Crystal; Symmetry; System; Functional; Remark; Result
Li5HF4; R-3m; +4.5% biaxial strain in the (0001) plane, other dimensions held; HSE06; -; "theoretical smallest direct gap 6.827 eV; directional harmonic mean hole mass ⟨1/mh*⟩⁻¹ 1.496 mₑ; strain energy 14.64 meV/atom; average in-plane normal stress (+ tensile, − compressive) 6.426 GPa"
ordered CsLaS₀.₅Se₁.₅; P3m1, no. 156; -; SevenNet-l3i5 (machine-learned potential); -; bulk modulus B0 29 GPa
Pb3SSe2; P-3m1; -; rSCAN; doubtful: it includes the strain energy of another functional's geometry; ΔHf -0.7 eV/atom
VIn₂F₆; C2/m, no. 12; ferromagnetic configuration; BLYP; -; largest local magnetic moment (spin contribution) 0.992 μB
BiPd₆Zr; P4/mmm, no. 123; -; rMS-RPBEl; -; DOS within ~0.2 eV of EF 0.412 states/eV per atom
C₂₀H₈Cl₄N₂; P2₁/c, no. 14; pressure: 3 GPa; r2SCAN+D3(BJ); without LO-TO splitting; highest optical phonon frequency at Γ 3258 cm-1
AlMo₃C₂ MAX phase; -; in the unit cell of Mo₃GaC₂; LDA (VWN); -; DOS within ~0.4 eV of EF 0.709 states/eV per atom
Li₂MgSiSe₄; I4̄2m, no. 121; -; OFR2; -; conduction-band effective mass 0.27 mₑ
CdIn₆Eu₂; P3̄m1, no. 164; -; PBEsol; -; theoretical energy band gap 0.0 eV
aluminium monoselenide; -; free-standing 2D crystal, biaxially strained in plane by -1%; MACE-MPA-0 (machine-learned potential); without LO-TO splitting; highest optical phonon frequency at Γ 424 cm-1
Ni₃SrO₄; Cmmm, no. 65; -; HSE06; -; largest local magnetic moment (spin contribution) 1.617 μB
BiPd₉Fe₂; I4/mmm, no. 139; -; r2SCAN; not the ground state; "DOS within ~0.4 eV of EF 0.636 states/eV per atom; spin polarisation near the Fermi level -41.06 %; largest local magnetic moment (spin contribution) 3.638 μB"